According to PBEsol on HSE06 geometries, the model's 24 Si atoms bonded to four O in the amorphous SiO2 in a stack of SiO2 on diamond(111) (remark: atoms' shifts narrowly missed their lab check; one small model of the interface; the frozen core made Si's shifts 12% too large in test molecules) has a mean initial-state ΔBE(Si 2p) relative to the a-SiO2 interior average of -0.59 eV, a minimum Si 2p binding energy shift without final-state screening, measured from the average line inside the amorphous SiO2 of -1.31 eV and a Si 2p ΔBE_max (initial state, vs. a-SiO2 interior mean) of 0.18 eV.